Computed values

## isolated neutral Ne–Rh atom pair, lowest-energy state found, with respect to the isolated atoms
scalar-relativistic Hartree-Fock results
remark: not checked against measurements
energy relative to the separated atoms at R = 0.5 Å: 893.1 eV
energy relative to the separated atoms at R = 0.6 Å: 486.9 eV
energy relative to the separated atoms at R = 0.7 Å: 284.0 eV
energy relative to the separated atoms at R = 0.8 Å: 176.4 eV
energy relative to the separated atoms at R = 0.9 Å: 112.9 eV
energy relative to the separated atoms at R = 1 Å: 73.43 eV

## gaseous WO2(OEt)2, name: diethoxodioxotungsten
B2GP-PLYP-D3(BJ)//ωB97X-D3(BJ) results
remark: not checked against measurements; spin-contaminated
first vertical ionization energy: 10.72 eV

## interstitial nickel within the layer of free-standing single-layer 2H-MoTe2
r2SCAN+rVV10 results
remark: such values missed their lab check
donor level (+/0) above Ev: -0.15 eV
donor level (+/0) below Ec: 1.32 eV
position of the +1/0 defect transition level relative to E_vac: -5.22 eV
acceptor level (0/-) above Ev: 1.23 eV
acceptor level (0/-) below Ec: -0.06 eV
position of the 0/-1 defect transition level relative to E_vac: -3.85 eV

## second transition state in the aqueous cleavage of the Si-O bond of SiF3-OSi(OH)3 (a cluster model of SiO2) by water (helped by F⁻), 3 further explicit waters, etchant at 1 mol/L, associative path; at this point: Si-O breaks and H transfer
B3LYP-D4/C-PCM results
remark: the vibrations don't confirm a saddle
distance between the central Si and the leaving O: 2.323 Å
imaginary-mode frequency νi (magnitude): 20 cm-1

## amorphous ternary oxide containing indium and zinc in a mole ratio of 1 to 2, O atom (bonded to 4 Zn at 1.88 to 2.28 Å), no defects, quench #1
r2SCAN with semicore states results
remark: such values missed their lab check; a learned potential made the glass
C_Q (e²qQ/h) of ¹⁷O: 2.57 MHz

## Pd2B [Pnnm, No. 58], r2SCAN-optimized geometry with lattice parameters c < a < b
HSE06 results
ballistic conductance per unit area across the (111) plane: 0.539 ×10¹⁵ S/m²

## the reaction TiBr4* + AlH3* → AlH3Br* + TiBr3* on Al-terminated γ-TiAl(110)
harmonic transition-state theory on rev-vdW-DF2 results
remark: this method missed its lab check on barriers; a lower path, on which other bonds change too, may exist
log10 of the forward rate constant in s⁻¹ at 200 °C, per site at unit coverages: 1.9
log10 of the forward rate constant in s⁻¹ at 300 °C, per site at unit coverages: 3.9
log10 of the forward rate constant in s⁻¹ at 400 °C, per site at unit coverages: 5.3

## Sn-doped 3C-SiC (F-43m) with 3.7% of the C sites substituted (1.8×10²¹ cm⁻³), periodic dopants in charge state q = 0, undoped lattice parameters from r2SCAN, w/o SOC
LAK on r2SCAN geometries results
remark: not checked against measurements; the valence band edge is ill-defined
theoretical mean energy of the lowest impurity band in the gap (above the valence band edge): 0.43 eV
theoretical bottom of the lowest impurity band in the gap (above the valence band edge): -0.08 eV
theoretical top of the lowest impurity band in the gap (above the valence band edge): 1.54 eV
filling of the lowest impurity band in the gap: 100 %
share on Sn of the lowest impurity band in the gap: 36 %
share on Sn's neighbors of the lowest impurity band in the gap: 24 %

## α-quartz silicon(IV) oxide [P3221, No. 154], silver substitutional on silicon (AgSi), lowest-energy configuration for each charge state
HSE06 results
remark: the supercell may bias an open shell's anisotropy; not checked against measurements
lowest of the three principal elastic dipole components, charge -2, Fermi level pinned to the VBM (positive = lattice dilation): 0.6 eV
intermediate principal component of the defect elastic dipole in charge state -2, Fermi energy at the valence-band maximum, positive for a defect that expands the host: 1.9 eV
elastic dipole tensor, max. principal value (q = -2, EF at VBM, > 0 for expansion): 10.6 eV

## ordered PbZr0.5Ti0.5O3 [R3m, No. 160], sodium substitutional on zirconium (NaZr)
r2SCAN results
remark: this charge state isn't settled
nearest-neighbour Na–O distance, charge state -1: 2.14 Å
displacement of Na from the lattice site in charge state -1: 0.15 Å
nearest-neighbour Na–O distance, charge state -2: 2.17 Å
displacement of Na from the lattice site in charge state -2: 0.10 Å
nearest-neighbour Na–O distance, charge state -3: 2.16 Å
displacement of Na from the lattice site in charge state -3: 0.13 Å

## bare monoclinic HfO2(-111), ordered monolayer of the phosphonic acid C18H39O3P (R-PO(OH)2 → RPO3H* + H*, R = octadecyl, H* on a surface anion), 4.58 molecules per nm², 2 per cell
r2SCAN+rVV10 on rev-vdW-DF2 geometries results
remark: not checked against measurements; a proton has passed between the heads, so the equation gives their average form
monolayer formation energy per molecule from the uncoated substrate and the vapor (negative values favorable): -4.36 eV

## Mo solute at the (21-31) twin boundary in hexagonal close-packed Ru, one solute per 0.93 nm² of boundary area
RPBE results
remark: the same calculation in r2SCAN missed its lab check
segregation energy at the preferred site with respect to the substitutional position in bulk Ru (negative = exothermic): -0.28 eV

## InGaZnO4 (indium gallium zinc oxide) [P2/m, No. 10], mercury substitutional on gallium (HgGa), Ga and Zn ordered in rows, charge 0, spin 1/2, about Cs symmetry, nucleus: Hg with 5 O at 2.09 to 2.21 Å, part of the defect, 2.18 Å from the atom with the most spin
DD-PBE0 on HSE06 geometries results
Voronoi spin population of the atom: 0.193 electrons

## amorphous In-Ga-Zn oxide (In:Ga:Zn = 1:1:4), In atom (bonded to 5 O; 3.69 Å from the defect) at an O vacancy holding two H (charge 0; as two H on metals; the missing O was bonded to 2 Ga and 1 Zn; nearest metals Zn at 1.9 Å, Ga at 1.9 Å, Ga at 2.1 Å, Ga at 3.0 Å and Ga at 3.1 Å)
HSE06 on r2SCAN geometries results
remark: such values missed their lab check, which had only other elements; a learned potential made the glass; includes a lasting rearrangement of the glass
¹¹⁵In nuclear quadrupole coupling constant (C_Q): -210 MHz

## hydrolytic Si–N scission mediated by aqueous H3PO4 in a Si(OH)3-NH2 cluster representing silicon nitride, 3 additional explicit water molecules, 1 M etchant, associative mechanism
ωB97M-V/SMD//B3LYP-D4 results
remark: this method missed its lab check; ωB97M-V's Si-N barriers are far below those from measured etch rates
effective activation Gibbs energy at 25 °C (maximum rise above the lowest preceding minimum, reactants and off-path minima included): 49.9 kJ/mol
log10 of the reaction rate per bond in 1/s from the Eyring equation at 25 °C with 1 M etchant: 4.0
log_10 of the per-bond second-order Eyring rate constant (M⁻¹ s⁻¹) at 25 °C in the dilute limit: 9.1

## adsorbed CH3CHCH2 on Mo(321)
detailed balance with unit sticking on RPBE//rev-vdW-DF2 results
remark: the same calculation in rev-vdW-DF2 missed its lab check on binding energies
lg(k_des/s⁻¹) at T = 200 °C: 8.4
lg(k_des/s⁻¹) at T = 300 °C: 9.9
lg(k_des/s⁻¹) at T = 400 °C: 11.0